## zinc blende cadmium sulfide, Pd_Cd
DD-RSH-CAM results
closest palladium–sulfur distance, charge state -1: 2.47 Å
off-center distance of the Pd dopant, charge state -1: 0.02 Å